According to CCSD(T)//ωB97X-D3(BJ), the gas-phase dissociative ionization e⁻ + As(OEt)2 → As(OEt) + OEt⁺ (rearranged) + 2 e⁻ (remark: not checked against measurements) has a thermochemical threshold E_th(0 K) of 9.38 eV.

According to r2SCAN-D4//ωB97X-D3(BJ), the gas-phase dissociative ionization e⁻ + YFCl2 → YFCl⁺ + Cl + 2 e⁻ (remark: not checked against measurements) has a thermochemical threshold E_th(0 K) of 11.77 eV.

According to CCSD(T)//ωB97X-D3(BJ), the gas-phase dissociative ionization e⁻ + SeO2 → SeO + O⁺ + 2 e⁻ (remark: not checked against measurements) has a thermochemical threshold E_th(0 K) of 17.73 eV.

At the r2SCAN-D4//ωB97X-D3(BJ) level, the BCl⁺ + PH3 + 2e⁻ channel in electron ionization of gas-phase BCl(PH3) (remark: not checked against measurements; a ground state's spin is unsure; the neutral has a lower form) shows a thermochemical threshold E_th(0 K) of 9.64 eV.